Simulation summary

| Compound | Space group | System | Functional | Remark | Result |
|---|---|---|---|---|---|
| reaction SiHCl3* → SiCl3* + H* on Si-terminated MnP-type RhSi(011) (axes b < a < c) precovered with 3.8 CH2CHCH2 per nm² | - | 1.58 nm² cell | harmonic transition-state theory on rev-vdW-DF2 | this method missed its lab check on clean surfaces' barriers; the layer has a lower arrangement that the search missed; the layer rearranges into a higher form than its reference, and a lower one may exist; any barrier to entering the layer is left out; may be too fast, as any rise to the separated fragments isn't counted; further bonds break past the saddle | log10 of the reactive sticking coefficient at 300 °C, neglecting site blocking by the layer -4.6 |
| a 6-atom Ni cluster on α-cristobalite SiO2(101) with 2.4 OSiMe3 and 2.4 OH per nm² | - | lowest flat-lying form | r²SCAN+rVV10 | may include a change of the surface itself; an atom lies within the surface; the flat form may be barely stable, or a saddle; the flat form isn't level | shortest Ni-Ni distance in the cluster 2.23 angstrom; shortest distance to a surface H atom 1.82 angstrom; total Bader charge of the cluster 0.36 e; net Hirshfeld spin moment of the cluster 4.1 μB; adhesion energy relative to the free cluster frozen in its supported geometry (positive = bound) 2.71 eV |
| 4H-SiC | P63mc | As on Si's site next to Sc on Si's site, 4H polytype, charge +1, spin 1/2, on the hexagonal site of Si and the quasi-cubic site of Si, about Cs symmetry, nucleus: C with 4 Si at 1.90 to 1.94 Å and 1 Sc at 2.89 Å, 3.18 Å from the atom with the most spin | HSE06 | - | isotropic ¹³C hyperfine coupling constant 4.51 MHz; ¹³C anisotropic hyperfine parameter b (A∥ = a + 2b) 3.18 MHz; spin density integrated over the atom's Voronoi cell 0.027 electrons; spin-up minus spin-down s occupation in the atom's PAW sphere 0.001 electrons; spin-up minus spin-down p occupation in the atom's PAW sphere 0.016 electrons |
| rock salt Al0.75Sc0.25N with C on 4.17% of the anion sites and O on 4.17% of the anion sites | - | stress-free, one quasi-random Al36Sc12C2N44O2 cell | r²SCAN+rVV10 | - | volume per cation 18.26 Å³ |
| polar orthorhombic (Pca21) Hf0.5Zr0.5O2 with Ga on 12.5% of the cation sites and compensating vacancies on 3.12% of the O sites | - | clamped to the polar phase's (111) plane at +2% biaxial strain, in its own lowest orientation, one quasi-random Hf14Zr14Ga4O62 cell | r2SCAN | not checked against measurements; the best-oriented polar phase is strongly distorted | shortest pseudocubic lattice parameter 5.057 angstrom; intermediate pseudocubic lattice parameter 5.124 angstrom; pseudocubic long-axis length 5.300 angstrom |
| wurtzite GaN | P63mc | interstitial Pt, charge +3, spin 1/2, about C1 symmetry, nucleus: N with 4 Ga at 1.98 to 2.03 Å and 1 Pt at 2.37 Å, 2.37 Å from the atom with the most spin | r²SCAN on HSE06 geometries | this charge is never the stable one; in a test radical the isotropic part was over 25% off the all-electron value | ¹⁴N isotropic hyperfine coupling constant 44.7 MHz; dipolar hyperfine coupling T of ¹⁴N (A∥ = A_iso + 2T) 7.86 MHz |
| zero-bias junction of FE Hf0.5Zr0.5O2(001) (Pca2_1) with Ti-terminated TiN(111) on both sides | - | 8 cation planes thick, ordered alloy, rock-salt TiN strained to fit the film, abrupt single-domain model, polarization counted from cubic fluorite, with Mo in place of the metal of the electrode's first plane at its top interface, at the bottom electrode | PBEsol on r²SCAN+rVV10 geometries | the same calculation in r2SCAN+rVV10 missed its lab check; includes any change in the interface's bonding | change in electron Schottky barrier height on polarization reversal (P away from minus toward the electrode) 0.49 eV |
| pristine Rh(111) slab | - | band of the bend of CH bonded to two C and Co (mixed with the C-C stretch of CH bonded to two C and Co; the 3rd highest in wavenumber of 6 such; 2 modes per cell) at the reacting site after the step CoCp(CO)2 → Co(C5H5)(CO)* + CO*, 1.0 nm² cell | PBEsol | not checked against measurements; the product may have lower forms | infrared intensity per cell for polarization perpendicular to the surface 1.0 km/mol |
| vacancy-compensated Tm-doped Pca2₁ HfO2, Tm on 6.25% of cation sites and vacancies on 1.56% of O sites | - | stress-free, one quasi-random Hf30Tm2O63 cell, uniform polarization reversal with the polar and spacer layers swapping roles | r²SCAN+rVV10 | another path to the same state is lower; 4f levels left out | V_TS per cation 35.52 Å³; computed bandgap (at the transition state) 4.01 eV |
| gaseous GaH2Ph | - | name: dihydrido(phenyl)gallium | binary-encounter-Bethe (BEB) theory on Hartree-Fock orbitals with an ωB97M-V threshold | this method missed its lab check | maximum of the total ionization cross section σ_ion(E) for electron collisions 16.1 Å² |
| reaction IrF* → Ir* + F* on Si-terminated IrSi(011) (axes b < a < c) precovered with 5.1 F per nm² | - | 1.57 nm² cell | optB88-vdW//rev-vdW-DF2 | the same calculation in rev-vdW-DF2 missed its lab check on clean surfaces' barriers; the surface itself rearranges | barrier height from the adsorbed reactant to the transition state 0.47 eV |
| thermal ALD of Mo5Si3 on Si-terminated Mo5Si3(110) from Mo((CH3)3CN)2(N(CH3)2)2, then SiH4, then H2 | - | doses: 10 Pa for 2 s then 100 Pa for 10 s then 100 Pa for 10 s, with 5 s purges | a mean-field microkinetic model on r²SCAN+rVV10//rev-vdW-DF2 (worse than guessing on published processes) | this model missed its lab check; growth from the precursor alone may be false; the model has no sink for the precursor's carbon, so any that stays limits growth; saturation is unsure, as dense layers rebuild the surface; no growth of Mo5Si3, with solid Si3N4 favoured; that may be false, as this functional puts deposition too far uphill; not yet steady | net growth per cycle (GPC) of Mo at 300 °C 0.00 atoms/nm²; net growth per cycle (GPC) of Si at 300 °C 0.00 atoms/nm² |
| amorphous InGaZnO_x (In/Ga/Zn molar ratio 3/2/1) | - | In atom (bonded to 5 O and 1 H; to 6 O without the defect; 1.90 Å from the defect) at interstitial H (charge -1; as H on metal; nearest metals In at 1.8 Å, In at 1.9 Å, Zn at 3.0 Å, In at 3.2 Å and Ga at 3.2 Å) | r2SCAN | not checked against measurements; a learned potential made the glass; usually not the lowest form at this charge; includes a lasting rearrangement of the glass; without the cell's charged background, about 0.2 eV higher per unit of positive charge; with the core hole its sign may differ | initial-state ΔBE(In 1s) vs. the In mean in the defect-free film 0.59 eV; defect-induced initial-state shift in the In 1s binding energy of the same atom 0.28 eV |
| rutile germanium dioxide | P4_2/mnm, No. 136 | (As_Ge–As_Ge) defect complex, charge +1, spin 1/2, about C2v symmetry, nucleus: O with 3 Ge at 1.87 to 1.90 Å, 4.34 Å from the atom with the most spin, mean of 2 alike | DD-PBE0 on HSE06 geometries | this charge is never the stable one | Fermi contact hyperfine coupling a_iso of ¹⁷O -18.2 MHz; electron–nuclear dipolar coupling constant T for ¹⁷O (A∥ = A_iso + 2T) -1.35 MHz; ¹⁷O quadrupolar coupling constant C_Q 8.03 MHz; spin density integrated over the atom's Voronoi cell 0.009 electrons |
| reaction Hf(CH3)2Cp2* + H* → Hf(CH3)2(Cp)* + CpH* on Hf/N-terminated HfN(100) | - | - | optB88-vdW//rev-vdW-DF2 | this method puts whole depositions too far uphill; an adsorbed state has a lower form, perhaps behind a barrier | reaction energy for separately adsorbed reactants and products -1.15 eV |
| amorphous InGaZnO_x (In/Ga/Zn molar ratio 3/1/1) | - | In atom (bonded to 6 O; 2.31 Å from the defect) at an O vacancy holding one H (charge -1; as H on metal; the missing O was bonded to 2 In and 1 Ga; nearest metals In at 2.0 Å, Ga at 2.2 Å, In at 2.3 Å, In at 3.4 Å and Ga at 3.6 Å) | HSE06 on r²SCAN geometries | such values missed their lab check, which had only other elements; a learned potential made the glass; metals trap two of the electrons, and in HSE06 such forms are almost never as stable as charge +1; the sign means little, as η is near 1 | ¹¹⁵In NQCC (C_Q) -247 MHz |
| cobalt monosilicide | P2_13, No. 198 | randomly distributed substitutional Co on Si sites, 3.1 per 100 lattice sites, or 6% of the Si sites, begun with parallel moments | r²SCAN on PBEsol geometries | this functional tends to overestimate metals' moments | magnetic moment magnitude averaged over atoms 0.20 μB; maximum absolute atomic magnetic moment 1.96 μB |
| adsorbed In monomer on the clean (0001) surface of beta-Si3N4 | - | - | r²SCAN+rVV10 | the adatom is metastable, as it's lower once it enters or rearranges the surface; the surface is metastable, as it has a lower form | nearest N neighbor distance at the minimum-energy binding site 2.51 angstrom; adsorption height at the most stable site, measured from the clean surface's topmost atom 1.33 angstrom; Bader charge in the ground-state adsorption site 0.64 e; absolute Hirshfeld spin moment of the adatom at its most stable site 0.44 μB |
| F-Si(100)(2×1) with one Si-F bond on each dimer atom | - | one impact of a neutral 25 eV Ne atom, incident along the normal, aimed at a point 0.1 Å from the highest Si atom, on a line that passes 0.59 Å from F 1.5 Å above the top and 0.10 Å from Si at the top, slab at 0 K, depths below the host's highest atom, negative above it | r²SCAN molecular dynamics | one trajectory, not a mean | potential energy gained by the system at time 32.2 fs 5.80 eV; potential energy gained by the system at time 48 fs 6.71 eV; potential energy gained by the system at time 81 fs 10.98 eV; potential energy gained by the system at time 97.9 fs 11.87 eV; potential energy gained by the system at time 119.4 fs 14.89 eV; potential energy gained by the system at time 158.4 fs 16.18 eV |
| antipolar orthorhombic Pbca ZrO2 with a beryllium cation fraction of 3.12% and a compensating oxygen-vacancy concentration of 1.56% of O sites | - | clamped to the polar phase's (001) plane at 0% biaxial strain, in its own lowest orientation, one quasi-random Zr31BeO63 cell | PBEsol | not checked against measurements | shortest pseudocubic lattice parameter 5.015 angstrom; intermediate pseudocubic lattice parameter 5.069 angstrom; pseudocubic long-axis length 5.253 angstrom |
| reaction Si2H6* → 2 SiH3* on Si-terminated tetragonal MoSi2(112) precovered with 4.0 N(CH3)2 per nm² | - | 1.24 nm² cell | r²SCAN+rVV10//rev-vdW-DF2 | not checked against measurements; an adsorbed state may be short-lived | reaction energy for separately adsorbed reactants and products -0.48 eV |
| Ge(110), with one H on each top Ge atom | - | etch step (*Ge)GeF3 → *GeF + GeF2(g) (GeF2 leaving; once the site has reacted with 2 HF), 1.36 nm² cell | r²SCAN+rVV10 | this method missed its lab check on desorption; may include the relief of strain in an etched pit | reaction energy for infinitely separated products 0.39 eV |
| rutile tin dioxide | - | Bi_Sn, net spin 1 μB at charge 0 and 0 μB at charge -1 | HISS | this method missed its lab check | acceptor ionization energy (0/1-) 3.06 eV; E_CBM - E(0/1-) 0.99 eV |
| hydrogenated amorphous silicon carbonitride (SiCN:H) with 21% H | - | - | r²SCAN+rVV10 | the glass is a bond-switching model | mass density (ρ_m) 2.51 g/cc |